Calculated properties

gas-phase dissociative electron attachment e⁻ + Rh(Me-amd)(C2H4) → Rh(Me-amd)⁻ + C2H4, Me-amd: N,N'-dimethylacetamidinato by B2GP-PLYP-D3(BJ)//ωB97X-D3(BJ) (remark: not checked against measurements; a ground state's spin is unsure) → thermochemical threshold at 0 K 1.88 eV
gas-phase dissociative ionization e⁻ + GeMe(OH)3 → GeMe(OH)2 + OH⁺ + 2 e⁻ by ωB97M-V//ωB97X-D3(BJ) (remark: not checked against measurements) → thermochemical threshold at 0 K 17.50 eV
RuH⁺ formation from gas-phase RuHCl (e⁻ + RuHCl → RuH⁺ + Cl + 2e⁻) by ωB97M-V//ωB97X-D3(BJ) (remark: not checked against measurements; a ground state's spin is unsure) → thermochemical threshold at 0 K 11.68 eV
gas-phase dissociative electron attachment e⁻ + Al(dmae) → Al + dmae⁻, dmae: 2-dimethylaminoethoxo by r²SCAN-D4//ωB97X-D3(BJ) (remark: not checked against measurements) → thermochemical threshold at 0 K 3.40 eV
electron-impact fragmentation of H2O2 gas into the cation HO2⁺ and the atomic anion H⁻, parent molecule: hydrogen peroxide by PBE0-D3(BJ)//ωB97X-D3(BJ) (remark: not checked against measurements) → thermochemical threshold at 0 K 13.99 eV
gas-phase ion-pair formation e⁻ + MoCpCl → MoCl⁺ + Cp⁻ + e⁻ by PBE0-D3(BJ)//ωB97X-D3(BJ) (remark: not checked against measurements) → thermochemical threshold at 0 K 10.14 eV
gas-phase dissociative ionization e⁻ + Ru(CO)2(PMe3) → Ru(CO)2⁺ + PMe3 + 2 e⁻ by PBE0-D3(BJ)//ωB97X-D3(BJ) (remark: not checked against measurements) → thermochemical threshold at 0 K 9.42 eV
gas-phase dissociative electron attachment e⁻ + SnMe3(acac) → SnMe2(acac) + CH3⁻, acac: acetylacetonato by r²SCAN-D4//ωB97X-D3(BJ) (remark: not checked against measurements) → thermochemical threshold at 0 K 2.64 eV